Calculated properties

hafnon (HfSiO4), Al_Si–Al_Si pair, charge 0, atom: Hf with 7 O at 2.04 to 2.19 Å, 3.2 Å from the defect / r2SCAN / QTAIM atomic charge of Hf in the ground state 2.71 e / defect-induced change in the Bader charge on hafnium -0.03 e
hydroxylated α-Al2O3(0001), with 15.3 bridging OH per nm², band of the bend of OH bonded to two Al (one mode per cell) at the reacting site after the step O-MoCl4* + H2O → O-MoCl3(OH)* + HCl (earlier: MoCl5 binds at O-H and loses Cl as HCl), 1.4 nm² cell / PBEsol (remark: such values missed their lab check in r2SCAN+rVV10; the product may have lower forms) / wave number (harmonic) 811 1/cm
tetragonal GeO2, N_O–N_O pair, lowest-energy configuration for each charge state / HSE06 (remark: the supercell may bias an open shell's anisotropy; its two charges lie on unlike sites or axes; not checked against measurements) / Fermi level above E_V at which the stable charge state changes between +2 and 0, for a hydrostatic volume change of -1.5% 1.364 eV / Fermi level above E_V at which the stable charge state changes between +2 and 0, for a hydrostatic volume change of +1.5% 1.546 eV / (+2/0) charge transition level above the VBM at -2% biaxial strain in the (001) plane 1.300 eV / (+2/0) charge transition level above the VBM at +2% biaxial strain in the (001) plane 1.668 eV / defect level E(+2/0) − E_v in the most stable orientation, uniaxially stressed along [100] to -1% strain 1.444 eV / defect level E(+2/0) − E_v in the most stable orientation, uniaxially stressed along [100] to +1% strain 1.493 eV
Ni3Al [Pm-3m], randomly distributed Al vacancies, 2.9 per 100 lattice sites, i.e. 12% of the Al sublattice, ferromagnetic initialization / PBEsol (remark: any ferromagnetism of this host is weak, and may not be real) / N(E_F) 0.86 states/(eV atom)
zinc-blende SiGe, point defect Co_Si, an ordered alloy, charge -1, spin 1, about Cs symmetry, nucleus: Co with 4 Ge at 2.36 to 2.41 Å, part of the defect and with the most spin / HSE06 / N↑ − N↓ in the atom's Voronoi cell 2.260 electrons / local s-channel spin population (PAW-sphere projection) 0.017 electrons / site-projected net spin of p character (PAW sphere) 0.044 electrons / N_d↑ − N_d↓ in the atom's PAW sphere 2.084 electrons
initially bare Ir(100), after adsorbing 3.4 O per nm², 1.18 nm² cell / r2SCAN+rVV10 (remark: from a provisional projection) / mean O-Ir ICOHP for added O bonded to 2 Ir -4.92 eV / ICOBI_avg (O–Ir) for added O with 2 O–Ir bonds 0.62
product complex of the gas-phase reaction Ru(cyclo[CHCHCHCHN])(EtCp) + Si(OH)3(Si(OH)3) → Ru(Si(OH)3)(EtCp) + Si(OH)3(cyclo[NCHCHCHCH]), singlet; second reactant: a molecular model of an oxygen vacancy, which is an Si-Si bond; surface modeled: silica / ωB97X-D3(BJ) / r(Si–N) for the bond made in the reaction 1.77 angstrom / Mayer bond order of the Si–N bond formed in the reaction 0.90
diffusion of the pair of substitutional C and a vacancy on N sites along the (11-21) twin boundary in WC-type TaN / RPBE (remark: not checked against measurements) / defect formation energy at the boundary minus that of the same defect in bulk TaN -1.31 eV
boundary diffusion of Ag in fcc Cu along the Σ11 (113)[1-10] symmetric tilt boundary / PBEsol (remark: the same calculation in r2SCAN missed its lab check) / energy of substitutional Ag above the most favourable Ag configuration there 0.00 eV / excess energy of the Ag_Cu–V_Cu defect complex over the most favorable Ag state there 0.78 eV
gaseous SeCl(NEt2), name: chloro(diethylamido)selenium / B2GP-PLYP-D3(BJ)//ωB97X-D3(BJ) (remark: not checked against measurements; the ion is at best metastable) / first adiabatic ionization energy 7.92 eV
PH3 on C(111):H (diamond, one H per topmost C), molecularly adsorbed at 1.14 per nm² / r2SCAN+rVV10 / nearest nonbonded approach of adsorbate P to surface H 2.79 angstrom / maximum change in P–H bond length upon adsorption 0.002 angstrom
pristine W(110), C atom (bonded to N and 2 C, and to W of the surface; C-N 1.41 Å, C-C 1.42 to 1.45 Å, C-surface W 2.20 Å) of intact adsorbed benzotriazole, at a coverage of 0.88/nm² / PBEsol ΔSCF on r2SCAN+rVV10 geometries (remark: not checked against measurements) / core-level C 1s binding-energy shift (relative to C bonded to N and 2 C in gaseous benzotriazole, 1.38, 1.40 and 1.41 Å from its heavy neighbours, after adding the adsorbate-free surface's work function) -0.80 eV
β-Si3N4(0001) (6.0 NH2/nm², 6.0 NH/nm²), Zr atom (in a molecule with no bond to the surface; bonded to 4 N) of intact adsorbed Zr(NEtMe)4, at a coverage of 0.67/nm² / PBEsol ΔSCF on r2SCAN+rVV10 geometries (remark: its lab check passed, but had no case like this; its calibration, in a metal, may not carry over; less sure for a transition metal in a compound) / binding energy E_b of the zirconium 3d5/2 level with respect to the vacuum level of the surface without adsorbates (calibrated to one measured line) 184.30 eV
substitutional Ge on the Cu sublattice at the Σ5 (310)/[001] STGB in θ-CuAl2, Γ = 1/0.91 atoms/nm² / PBEsol (remark: not checked against measurements) / E_seg,min (from a substitutional site in bulk CuAl2, negative if bound) -0.03 eV
reactant complex of the gas-phase oxidative addition Rh(Me-amd)(CO)2 + CH3OH → RhH(Me-amd)(CH3O)(CO)2, singlet; Me-amd: N,N'-dimethylacetamidinate / ωB97X-D3(BJ) / entropy change from the isolated reactants at 298 K and 1 bar -142.5 J/(mol K) / Hirshfeld charge of the first reactant fragment 0.05 e
monoclinic ZrO2, point defect C_O, O site in a shell of 3 Zr, mean radius 2.09 Å, charge states +5 and +4 with net moments of 1 μB and 0 μB respectively, the +5 state being metastable / DD-r2SCAN (remark: it has rearranged away from the named sites; one charge is never the lowest (negative U); the host also self-traps holes; such values missed their lab check) / vertical optical transition energy for hole ionization at q = +5 3.59 eV
aqueous-phase [In(C3H4N2)2(OH)(H2O)3]2+, octahedral, singlet, ligand bound by 2 ring N, protonated at ring N ×2; ligand, in any protonation state: imidazole / B3LYP-D4/C-PCM with no outer waters / max. harmonic vib. freq. 3814 1/cm
AlN, Be_Al–V_N pair, charge +2, atom: Be with 3 N at 1.69 to 1.70 Å, part of the defect / r2SCAN ΔSCF (remark: such values missed their lab check, which had only other elements) / ΔE_B(Be 1s) relative to Be_Al (q = -1) 1.48 eV
[Al(C10H13N2O8)(H2O)] species in an aqueous medium, octahedral, singlet, ligand bound by 2 amine N and 3 carboxyl O, protonated at carboxyl O; ligand, in any protonation state: ethylenediaminetetraacetate / ωB97M-V/SMD//B3LYP-D4 with 12 explicit outer waters / net intrinsic atomic orbital charge of the outer-sphere water molecules -0.08 e
surface Si3H8 splitting into SiH3SiH2 and SiH3, all adsorbed, on Ni/Si-terminated NiSi(111) precovered with 1.9 acac per nm², 1.54 nm² cell, acac: acetylacetonate / optB88-vdW//rev-vdW-DF2 (remark: the same calculation in rev-vdW-DF2 missed its lab check on clean surfaces' barriers; an adsorbed state may be short-lived; the surface itself rearranges; only an estimate, as no saddle converged) / intrinsic activation energy of the surface step, from the adsorbed reactant 1.07 eV
bilayer of ZrSSe (S-Zr-Se from the bottom) on HfSe2 in AbC AcB stacking, site letters run upward, cations lowercase and anions uppercase, layers constrained to equal in-plane lattice constants / rev-vdW-DF2 with spin-orbit coupling (remark: not checked against measurements; rough, as the gap is nearly or fully closed) / VBM at Γ relative to the vacuum level above -5.462 eV / projected weight of the highest-energy valence band state on layer 1 from the bottom 99 % / projected weight of the highest-energy valence band state on layer 2 from the bottom 1 % / conduction band minimum at M relative to the top vacuum level -5.374 eV / layer 1 character of the conduction-band minimum (bottom layer = 1) 4 % / layer 2 character of the conduction-band minimum (bottom layer = 1) 96 %
GaN, F_N–Li_Ga pair, charge +1, spin 1/2, about Cs symmetry, nucleus: Ga with 4 N at 1.94 to 1.95 Å, 4.39 Å from the atom with the most spin, mean of 2 alike / HSE06 (remark: the isotropic part lacks core polarization) / smallest-magnitude principal value of the ⁶⁹Ga hyperfine tensor -6.21 MHz / intermediate-magnitude principal value of the ⁶⁹Ga hyperfine tensor -8.75 MHz / gallium-69 hyperfine parameter along the principal axis of strongest coupling -9.09 MHz
alpha-Ta, Cr_Ta–V_Ta pair, lowest-energy structure on the migration pathway / r2SCAN (remark: the same calculation in PBEsol missed its lab check) / P_min, lowest principal value of the elastic dipole tensor P_ij (P > 0 for expansion) -19.0 eV / middle principal value of the elastic dipole tensor P_ij (positive = expands the crystal) -18.3 eV / highest principal component of the elastic dipole tensor, P_max (positive for expansion of the host) -18.3 eV
Ge(100)-(2×1), with one F on each dimer atom, etch step (*Ge)2(*GeF)GeF + H2O(g) → (*Ge)2(*GeF)Ge(OH) + HF(g) (H2O replacing F), 1.28 nm² cell / RPBE//r2SCAN+rVV10 (remark: not checked against measurements) / adsorption energy of the pre-reaction complex (negative if exothermic) -0.17 eV / net energy change from isolated reactants to isolated products 0.20 eV / reaction energy before product desorption (relative to isolated reactants) 0.11 eV / energy required to desorb the volatile reaction product 0.09 eV
hydroxylated α-cristobalite SiO2(101) (single silanols, 4.9 OH/nm²), band of the symmetric C-H stretch of CH3 bonded to Si (3 modes per cell) at the reacting site before the step O-SiMe3* + Al2Me6 → O-Al2Me5* + SiMe4 (earlier: SiMe3(NMe2) binds at O-H and loses NMe2 as HNMe2), 1.6 nm² surface cell / rev-vdW-DF2 / average length of the bonds undergoing the stretching vibration 1.103 angstrom
reactant complex of the gas-phase reaction Ru(dmpd)2 + C6H5OH → Ru(OC6H5)(dmpd) + Hdmpd, singlet; second reactant: a molecular model of a phenolic hydroxyl; surface modeled: an oxidised carbon mask, or a resist; Hdmpd: 2,4-dimethyl-1,3-pentadiene, dmpd: 2,4-dimethylpentadienyl / ωB97M-V//ωB97X-D3(BJ) (remark: not checked against measurements) / 298 K enthalpy referenced to the isolated reactants -35.9 kJ/mol
first transition state in the aqueous cleavage of the Si-Si bond of Si(NH2)3-SiH3 (a cluster model of silicon-rich nitride) by water, 3 further explicit waters, in pure water, associative path; at this point: Si-O forms and H transfer / B3LYP-D4/C-PCM / internuclear distance of the scissile Si–Si bond to the leaving group 2.332 angstrom / absolute value of the imaginary frequency 96 1/cm / Si-O distance (forming bond) 2.623 angstrom / entering group–reaction centre–leaving group angle 73 degrees
Re on Mo's site beside O on Te's site in free-standing monolayer 2H-MoTe2 / r2SCAN+rVV10 (remark: such values missed their lab check) / (+1/0) CTL above the VBM 0.50 eV / (+1/0) CTL below the CBM 0.67 eV / (+1/0) transition level referenced to vacuum -4.57 eV / (0/-1) CTL above the VBM 1.27 eV / (0/-1) CTL below the CBM -0.10 eV / (0/-1) transition level referenced to vacuum -3.80 eV
non-crystalline In2O3, O atom (of a hydroxyl; neighbours In at 2.14 Å (which has 5 O), In at 2.28 Å (5 O), In at 2.34 Å (6 O); H at 1.027 Å; 1.03 Å from the defect) at interstitial H (charge +1; as a hydroxyl; nearest metals In at 2.6 Å, In at 2.7 Å, In at 2.7 Å, In at 2.9 Å and In at 2.9 Å), 1 eV broadening applied, energy calibrant: measured ZnO peak / r2SCAN with a full core hole (remark: not checked against measurements; a learned potential made the glass) / O K-edge σ_abs at peak 1 of 2 0.76 Mb / cross section at the 2nd of 2 maxima in the O K-edge NEXAFS 1.50 Mb
pristine wurtzite ZnO(10-10), ligand transfer O* + SiF4 → O-SiF3* + F*, which hands F to a top Zn atom (originally bonded to 3 O), 1.34 nm² supercell / rev-vdW-DF2//r2SCAN+rVV10 (remark: not checked against measurements; a higher saddle may lie on the way; the saddle covers only a later part of the step) / activation energy E_a, referenced to the adsorbed state 0.42 eV / saddle-point energy relative to the separated reactants -1.09 eV
bond-breaking step that turns adsorbed CH3N into adsorbed CH3 plus nitrogen adatom on Al/Ru-terminated RuAl(110) / rev-vdW-DF2 / length of the breaking C-N bond in the transition state 2.01 angstrom / magnitude of the imaginary frequency at the transition state in the rigid-slab approximation 509 1/cm / net Bader charge on the adsorbate in the activated complex -1.06 e / ZPE correction to E_a,fwd -0.10 eV
amorphous In-Zn oxide (In:Zn = 1:2), O atom (bonded to 1 In and 4 Zn; 2.44 Å from the defect) at interstitial H (charge +1; as a hydroxyl; nearest metals Zn at 2.4 Å, Zn at 2.5 Å, Zn at 2.6 Å, Zn at 2.7 Å and In at 2.7 Å) / r2SCAN (remark: such values missed their lab check; a learned potential made the glass) / ¹⁷O quadrupole coupling C_Q (eQV_zz/h) 2.51 MHz / η_Q 0.54